formula, system, functional, remark, result
H-covered Si(100)-(2×1) at 1 ML (one H per dimer atom), "reaction Si-H* + HfI4 → Si-HfI3* + HI (ligand exchange on a hydrogen-ended surface), surface supercell of 1.18 nm²", rev-vdW-DF2//r2SCAN+rVV10, not checked against measurements, "transition-state energy relative to the adsorbed state 1.64 eV; energy of the transition state above the separated reactants 1.18 eV; reverse activation energy from the adsorbed products 0.30 eV; energetic span of the reaction path, desorption included (largest rise from any state to a later one) 1.64 eV"
OH-covered amorphous SiO2 (4.1 nm⁻²), "etch step (*O)3SiF + HF(g) → (*O)2SiF2 + *OH (HF breaking the Si-O back bond, with a neighbouring group of the surface as the proton's relay), initial bond lengths at one Si site: Si–F 1.59 Å, Si–O 1.60, 1.63, 1.63 Å, cell area 1.45 nm²", HSE06-D3(BJ)//r2SCAN+rVV10, "r2SCAN+rVV10 missed its lab check on barriers; one patch of a glass that a learned potential made; one site of one small amorphous model; the reference surface relaxed to a lower form; the surface is metastable, as it has a lower form", ΔE‡ relative to the adsorbed state 1.76 eV; ΔETS (relative to the separated reactants) 1.17 eV; reverse activation energy 2.55 eV